compound & case & method & remark & (+2/+1) charge transition level above the VBM of amorphous ZrO$_2$ [eV] & separation between the amorphous ZrO$_2$ conduction-band edge and the +2/+1 trap level, E$_C$ − E$_t$ [eV] & (+2/+1) charge transition level above the VBM of amorphous Al$_2$O$_3$ [eV] & separation between the amorphous Al$_2$O$_3$ conduction-band edge and the +2/+1 trap level, E$_C$ − E$_t$ [eV] \\
\hline
missing O atom near the interface of amorphous ZrO$_2$ with amorphous Al$_2$O$_3$ & z = 3.1 Å into a-Al$_2$O$_3$ (z = 0 at interface 2), bonding neighbors: 3 Al & HSE06 hybrid DFT & one site in one model; a metastable level; the defect moves or rebonds away from this site; not converged with the cell's size; a lower structure may be missing; this method missed its lab check & 4.81 & 0.25 & 4.52 & 0.92 \\